Computed values

PET-OMAD-S+D3(BJ) (machine-learned potential) predicts that the IrSiTe(001) surface (No. 14) (5.8 Å slab) has an E_surf of 1.4 J m-2.
HSEsol gives the (11-20) surface of LaNiGa (P63/mmc) (4.3 Å film) an electronic density of states near the Fermi level (within about 0.2 eV) of 0.701 states/eV per atom.
PBEsol gives a two-dimensional (2D) nanosheet of Pt₄S₅Se₅Zr (No. 8) (1-layer) (remark: doubtful) an ionization potential (IP) of 5.6 eV.
AM05 predicts that Rh4CoNi5 (C2/m) (remark: doubtful: it includes the strain energy of another functional's geometry) has an enthalpy of formation of 0.1 eV atom⁻¹.
PET-OMat-S (machine-learned potential) gives RbNaHg2Br6 (R-3) a B_0 of 10 GPa.
r2SCAN gives indium replacing cadmium in CdS₂Se₂Zn₃ (No. 8) (substitution level 1/4) a substitution energy E_sub of 1.4 eV.
r2SCAN predicts that the C₃Mo₂Ta₂(010) surface (No. 12) (6.2 Å slab) has a WF of 3.9 eV.
HSEsol gives Cr₂FeSe₄ (No. 12) a magnetic moment of 1.4 μB/atom.
WC predicts that a neutral In interstitial in InGa2AlAs4 (I-4) (40-atom cell) has a calculated widest DOS gap near the Fermi level E_F of 0.415 eV and a calculated electronic gap between occupied and empty levels of 0.000 eV.
r2SCAN predicts that a neutral interstitial argon atom in CaCu₂S₄Si (No. 121) (calculated in a cell of 32 atoms) has a largest host-atom relaxation distance of 1.818 Å.
r2SCAN predicts that the (001) surface of Ag2S (P212121) (7.1 Å film) has an average nearest-neighbor distance of 2.435 Å, a slab thickness between the outermost nuclei of 6.259 Å and a closest atom–atom distance of 2.401 Å.
LAK predicts that a neutral vanadium vacancy (site 1 of 2) in C₂PSV₄ (No. 187) (calculated in a cell of 32 atoms) has an electronic density of states near the Fermi level (within about 0.4 eV) of 0.500 states/eV per atom.